We ran HSEsol on a (110) film of Pd5Sn (about 9 Å thick ({111} on the underlying cubic axes)) and found that its calculated E_gap is 0.00 eV.

When tetragonal Ti₈Ta in #139 is calculated with EAM (force field), the VRH shear modulus G is 30.75 GPa, the Young's modulus (Voigt–Reuss–Hill average) is 83.81 GPa, the C11 is 167.8 GPa, the C12 is 45.63 GPa, the C13 is 93.43 GPa and the C33 is 115.5 GPa.

When trigonal PbZnTe₂ in #156 is calculated with PET-OMAD-S+D3(BJ) (machine-learned potential), the C44 is 8.57 GPa and the Poisson's ratio from the Hill-averaged bulk and shear moduli is 0.327.

We ran r²SCAN on a titanium substitutional on vanadium (site 1 of 2) in tetragonal V₅MoSi₂ in #115 (1 in every 20 substituted) and found that its density of states within about 0.4 eV of the Fermi energy is 1.023 states/eV per atom.

When the (010) surface of Zr2Ru3PdSi3 in Amm2 (10.9 Å film) is calculated with HSE12s (remark: doubtful: it includes the strain energy of another functional's geometry), the surface energy is 2.56 J/m2.

When a rhombohedral K₂Na₂HgAs₂(112̄0) slab in #166 (13.3 Å thick film) is calculated with r²SCAN+D3(BJ)-ATM, the ionisation energy is 3.26 eV.

When a thin film exposing the (100) face of Sc₂Au₂Zn₃ (slab thickness of about 9 Å, indexed in the ordered cell, Au atoms nearest the surface replaced with Pt) is calculated with HSE06, the density of states within about 0.2 eV of the Fermi energy is 0.382 states/eV per atom.

When a neutral antimony vacancy (site 1 of 3) in trigonal B₆P₂AsSb₃ in #156 (48-atom supercell) is calculated with optB86b-vdW, the total magnetization of the cell is 0.971 μB and the highest spin moment of any atom is 0.247 μB.

We ran GGA-PBEsol on a boron substitutional on carbon (site 2 of 4) in trigonal Si₃C₂Sn in #156 (1 in every 12 substituted) and found that its density of states within about 0.4 eV of the Fermi energy is 0.078 states/eV per atom.

When monoclinic HfZrS₂Se₂ in #12 is calculated with rVV10, the electron effective mass m* is 0.60 m0.

We ran SCAN+rVV10 on tetragonal Cs₂WOBrCl₄ in #107 (remark: doubtful: it includes the strain energy of another functional's geometry) and found that its ΔE_mix vs. I4mm Cs₂WOBr₅ and I4mm Cs₂WOCl₅ is 6.153 meV/atom.

When orthorhombic Pd₄Ni₂Pt₃ in #42 is calculated with HISS, the calculated E_gap is 0.00 eV.

When a silicon substitutional on aluminum (next to 6 Al, 3 Mo and 3 Nb) in trigonal NbMo₃Al₂C₂ in #156 (1 in every 8 substituted) is calculated with r²SCAN, the density of states within about 0.4 eV of the Fermi energy is 0.513 states/eV per atom.

When AlB2-type YSi₂ is calculated with r²SCAN, the density of states within about 0.4 eV of the Fermi energy is 0.499 states/eV per atom.

We ran r²SCAN on a tetragonal MgY₂Se₃(001) slab in #139 (8.6 Å thick film) and found that its surface energy is 0.89 J/m2.

We ran r²SCAN on tetragonal Au₂Ag₂SnBi in #107 and found that its volume is 21.3 Å^3/atom.

When the (110) surface of Co3Al in Fm-3m (7.9 Å film) is calculated with HISS (remark: doubtful: the cells may be in different spin or electronic states, so their differences needn't come from the stated change), the magnetic moment per atom is 1.23 μB/atom.

When cubic Sr₂RuH₆ in #225 is calculated with LDA, the calculated minimum direct band gap is 2.208 eV.

When L12 Pt3Ag in Pm-3m is calculated with WC, the density of states within about 0.4 eV of the Fermi energy is 0.904 states/eV per atom.

We ran HSE06 on orthorhombic SrCa₂Zn₂ in #65 and found that its calculated E_gap is 0.00 eV.

When a tellurium substitutional on chlorine (site 1 of 2) in cubic Zr₆NiCl₁₅ in #229 (1 in every 30 substituted) is calculated with WC, the density of states within about 0.4 eV of the Fermi energy is 0.293 states/eV per atom.

We ran HSE06 on hexagonal Nb₃Pd₂Al₃ in #189 and found that its density of states within about 0.4 eV of the Fermi energy is 0.442 states/eV per atom.

When tetragonal RuNi₄Pd in #123 is calculated with GGA-PBEsol, the K0 is 239 GPa.

When α-PbO2-type GeO₂ in #60 is calculated with TASK, the electron effective mass m* is 0.26 m0.

When a thin film exposing the (110) face of Zr₂Al₃ (approximately 9 Å thick, {210} in cubic notation, with tin replacing the outermost aluminum) is calculated with GGA-PBEsol, the avg. NN distance rNN is 2.860 Å, the separation of the outermost nuclei along the surface normal is 8.544 Å and the distance from a substituted site to the nearest host atom in the film is 2.895 Å.

We ran DD-RSH-CAM on Pd substituting for Ge in GeBi2Te4 in R-3m (1 in 4) (remark: doubtful) and found that its calculated widest band gap in the vicinity of the Fermi level is 0.273 eV. Measurements on undoped GeBi2Te4 (R-3m) find a band gap of 0.18 eV.

When a neutral hydrogen interstitial in monoclinic TiHf₂NbC₄ in #10 (32-atom supercell, elemental reference states) is calculated with MACE-MPA-0 (machine-learned potential), the formation energy is 0.84 eV.

We ran HSE06 on a hexagonal Ag₂V₃S₆Se(101̄0) slab in #189 (14.1 Å thick film) (remark: doubtful: it includes the strain energy of another functional's geometry) and found that its surface energy is 0.90 J/m2.

We ran PET-OMat-S (machine-learned potential) on Nb3Mo2CrC6 in C2/m and found that its K0 is 277 GPa.

When a trigonal Hf₂ZrC₂N(112̄0) slab in #164 (4.9 Å thick film) is calculated with HSE06 (remark: doubtful: it includes the strain energy of another functional's geometry), the surface energy is 3.77 J/m2.

When a tetragonal Zr₆AuAg(100) slab in #139 (9.0 Å thick film) is calculated with r²SCAN, the surface energy is 1.69 J/m2.

We ran optB88-vdW on monoclinic Ta₂Se₃ in #11 and found that its density of states within about 0.4 eV of the Fermi energy is 0.384 states/eV per atom.